Computed values

TiBeSi [P-6m2] by DFT (r2SCAN) → phonon-limited resistivity at 300 K along the best direction in r2SCAN 11.50 μΩ cm, ratio of the highest to the lowest resistivity by direction in r2SCAN 1.28, phonon-limited resistivity at 77 K by Ziman's formula in r2SCAN 0.95 μΩ cm, rise of the phonon-limited resistivity with temperature at 300 K in r2SCAN 0.437 % per K, Drude lifetime of the electrons at 300 K in r2SCAN 36.1 fs, plasma energy in r2SCAN 3.17 eV